Simulation summary

Within PET-MAD-S 1.6 (machine-learned potential), a Ga1 La2 Pt1(010) slab (space group P21/m, No. 11) (slab thickness = 6.5 Å) is found to have a surface formation energy of 1.01 J/m2.